1. HfTa₂W₃ in Amm2, on the lattice of TiTa2W3: GGA-PBEsol electron-phonon coupling parameter 0.541, electron mean free path (EMFP) at 300 K 7.036 nm
2. InAl₃P₂SbAs in Amm2: GGA-PBEsol formation energy per atom -0.3 eV per atom
3. Ti₂WNi in Fm-3m, +1.5% uniaxial strain along [001]: TM volume 15 Å³/atom
4. LuBiO₄ in P2/c: MACE-MPA-0 (machine-learned potential) formation energy per atom -2.2 eV per atom